Computed values

- InSe2 (C2/m, monoclinic), two-dimensional (2D) nanosheet, 3 layers: HSE06+D3 calculated electronic band gap 1.09 eV
- NpOs2Si2(100) slab (I4/mmm, tetragonal), 4.1 Å film: r²SCAN (remark: doubtful) WF 4.48 eV